| formula | symmetry | functional | result |
|---|---|---|---|
| rhombohedral Rb₃Tl₃BaI₈ | R3̄m | r2SCAN+rVV10 | theoretical minimum vertical gap between the valence and conduction bands 3.76 eV; theoretical energy gap including spin-orbit interaction 3.29 eV |
| orthorhombic TiRhIrCu | Pmmm | r2SCAN | Cu 3d PDOS per atom integrated over occupied states 9.6; occupied Cu 3d band centre relative to E_F -3.06 eV |
| monoclinic Y₃Sn₂Si₂ | C2/m | r2SCAN | average net Bader charge per Y atom 1.55 e; average net Bader charge per Sn atom -1.31 e; average net Bader charge per Si atom -1.02 e |
| orthorhombic KBr·H₂O | Pmma | r2SCAN+rVV10 | avg. Bader vol. (K) 21.8 Å³; avg. Bader vol. (O) 22.1 Å³; avg. Bader vol. (H) 2.5 Å³; avg. Bader vol. (Br) 46.5 Å³ |